Simulation summary

Crystal & Symmetry & Theory & Formation energy per atom [eV per atom] \\
\hline
Ru3Rh3Co2 & R-3m & DFT-PBEsol & 0.11 \\